Calculated properties

orthorhombic Hf2ZnGa5 (Cmmm, No. 65)
functional: PET-OMAD-S (machine-learned potential)
V/N: 16.5 Å³ per atom

orthorhombic Rh2Ni2MgIn3 (Fmmm, No. 69)
functional: MACE-MPA-0 (machine-learned potential)
isotropic shear modulus μ (Hill approximation): 43.08 GPa
modulus of elasticity (Hill average): 115.8 GPa
maximum phonon frequency at Γ (simulation cell): 268.1 1/cm
energy relative to the composition-weighted average of RhNiMg2 and RhNiIn2 in their P4/mmm forms: -46.80 meV/atom
ν_H: 0.344
aggregate compressional wave velocity V_P: 4.495 km/s

hexagonal Ta3C2As (P63/mmc, No. 194)
functional: PET-OMat-S (machine-learned potential)
C44: 170.3 GPa
ν_H: 0.266
aggregate compressional wave velocity V_P: 5.548 km/s
polycrystalline transverse sound velocity: 3.131 km/s
Debye temperature from elastic constants: 438.1 K

Be2CdZnSe4 (R3m)
functional: DFT (PBEsol)
static dielectric constant κ: 9.6